Formula & Symmetry & Functional & Spectral width of the hyperbolic regime [eV] & avg. Im ε$_{inter}$ for λ from 800 to 2500 nm \\
\hline
Sr-Mg-Cu-Zn compound Sr$_{2}$MgCuZn$_{2}$ & Ibam, no. 72 & r2SCAN & 0.00 & 35 \\
vanadium gold indium carbide (V$_{4}$AuInC$_{2}$) & P$\bar{6}$m2, no. 187 & r2SCAN & 0.00 & 40 \\
Mg-Rh-In compound MgRhIn$_{4}$ & Pmma, no. 51 & r2SCAN & 0.00 & 41 \\
Sr-Cu-In compound SrCuIn & C2/m, no. 12 & r2SCAN & 0.00 & 31 \\
Zn-Ga compound Zn$_{3}$Ga$_{4}$ & R$\bar{3}$, no. 148 & r2SCAN & 0.00 & 113 \\
Mn-Au-Al compound MnAuAl & P4/mmm, no. 123 & r2SCAN & 0.00 & 36 \\
Nb-V-Mo compound Nb$_{3}$VMo$_{8}$ & Immm, no. 71 & r2SCAN & 0.00 & 43 \\
Sr-Mg compound SrMg$_{3}$ & R$\bar{3}$m, no. 166 & r2SCAN & 0.00 & 37 \\
NiAs-type PtSn & P63/mmc & r2SCAN & 0.37 & 14 \\
Mg4AgZn2 & R-3m & r2SCAN & 0.00 & 34 \\
Sc-Ni-Ga compound ScNiGa & C2/m, no. 12 & r2SCAN & 0.00 & 35 \\
Ca-Au-Ga compound Ca$_{2}$Au$_{5}$Ga$_{2}$ & P4/mmm, no. 123 & r2SCAN & 0.00 & 42 \\
Ca-Zn compound Ca$_{5}$Zn$_{3}$ & P4/mmm, no. 123 & r2SCAN & 0.00 & 22 \\
yttrium nickel silicide (YNi$_{2}$Si) & P6$_{3}$/mmc, no. 194 & r2SCAN & 0.00 & 19 \\
V-Ni-Ag compound V$_{2}$Ni$_{9}$Ag & P4/mmm, no. 123 & r2SCAN & 0.00 & 70 \\
Pd-Zn-Al compound Pd$_{4}$Zn$_{3}$Al$_{2}$ & C2/m, no. 12 & r2SCAN & 0.00 & 27 \\